Simulation summary

Compound & Space group & Theory & Result \\
\hline
rhombohedral Ni3IrHf2 & R-3m & r2SCAN meta-GGA & mass per unit volume 14.08 g/cm³; avg. NN distance r_NN 2.585 Å; length of lattice vector a 4.846 Å; c lattice constant 12.62 Å; average distance from the Hf site to its 16 nearest neighbors 2.935 Å \\
Li2Ga2Se3S & C2 & HSE06 hybrid DFT & mass per unit volume 3.893 g/cm³; avg. NN distance r_NN 2.376 Å; length of lattice vector a 12.11 Å; length of lattice vector b 5.828 Å; c lattice constant 5.764 Å; cell angle beta (conventional cell) 117.7 degrees \\